{"compound": "Zn2MgO3", "space_group": "#186", "system": "neutral Zn_{Mg}, 48-atom cell, from the pure elements", "method": "GGA-PBE", "remark": "doubtful: it includes the strain energy of another functional's geometry", "formation energy [eV]": 2.46}